First-principles data

## In2MgSe6Zn2 (P1)
PBEsol results
remark: doubtful
static k value: 11

## CaCdF4 (Pmmn), 2 + 2 superlattice
PBEsol results
static k value: 8

## LaO8V2Y (I-4m2), at 9 GPa
r2SCAN results
static k value: 11

## Ga2MgSe2Te2 (C2)
r2SCAN results
static k value: 10

## C6In3LuN12 (R3)
PBEsol results
static k value: 9

## Ba2H6Zn (P-3m1)
PBEsol results
static k value: 16

## H6NaRuY (F-43m)
r2SCAN results
static k value: 12

## BrH4ILi2O2 (Pmm2), +1% uniaxial strain along [001], other dimensions held
PBEsol results
remark: doubtful: two programs disagree under PBEsol
static k value: 12

## AgGe2Li3O6 (P21)
PBEsol results
static k value: 10

## Cd2Mg3S6Zn (P3m1)
PBEsol results
static k value: 8

## BrCl2K (R-3m), on the lattice of RbBrCl2
LDA results
static k value: 14

## AgZn2AlSe2S2 (Fmm2)
PBEsol results
static k value: 10

## CdH5Rb3 (I4/mcm)
PBEsol results
static k value: 9

## chalcopyrite BCuS2, +0.5% uniaxial strain along [110]
PBEsol results
static k value: 10

## Ca2CdO6Te (R3)
r2SCAN results
static k value: 12

## HfLa2O6Sr (R-3)
PBEsol results
static k value: 25